Relaxed structures from a DFT study of the gas-phase protolysis Rh(EtCp)(chd) + HBr → Rh(chd)Br + EtCpH; EtCpH: 1-ethylcyclopentadiene, chd: 1,3-cyclohexadiene

They can include metastable forms and fragments. Learned potentials proposed many of the starting structures.

A free molecule (1 Br, 6 C, 8 H and 1 Rh atoms, singlet), relaxed in ωB97X-D3(BJ):
16
pbc="F F F"
Rh 1.155 -0.67 -1.018
Br 1.095 -0.706 -3.396
C 0.667 -1.142 0.961
H 1.096 -2.013 1.463
C 1.349 0.099 0.918
H 2.329 0.231 1.384
C 0.764 1.053 0.013
H 1.382 1.92 -0.248
C -0.737 1.282 -0.014
H -1.02 1.935 0.83
H -0.987 1.828 -0.935
C -1.477 -0.068 0.031
H -2.159 -0.135 0.896
H -2.095 -0.198 -0.87
C -0.477 -1.208 0.091
H -0.883 -2.208 -0.105

The products' complex (1 Br, 13 C, 18 H and 1 Rh atoms, singlet), relaxed in ωB97X-D3(BJ):
33
pbc="F F F"
Rh -0.078 0.604 0.141
C 1.417 -2.918 -0.701
H 2.245 -3.081 0.008
H 0.491 -2.786 -0.119
H 1.308 -3.834 -1.301
C 1.667 -1.709 -1.595
H 2.607 -1.84 -2.163
H 0.867 -1.613 -2.349
C 1.745 -0.399 -0.871
C 1.931 -0.197 0.503
H 2.04 -0.968 1.266
C 1.87 1.231 0.753
H 1.982 1.712 1.725
C 1.629 1.863 -0.487
H 1.551 2.944 -0.611
C 2.041 0.91 -1.593
H 3.12 0.988 -1.833
C -0.958 1.14 1.998
H -0.338 1.63 2.753
C -0.974 -0.288 1.868
H -0.346 -0.917 2.505
C -1.668 -0.781 0.738
H -1.531 -1.837 0.487
C -2.998 -0.173 0.334
H -3.784 -0.611 0.974
H -3.219 -0.467 -0.701
C -2.974 1.361 0.456
H -3.758 1.719 1.146
H -3.165 1.821 -0.523
C -1.63 1.847 0.965
H -1.463 2.928 0.916
Br -1.089 0.695 -2.173
H 1.461 1.027 -2.515
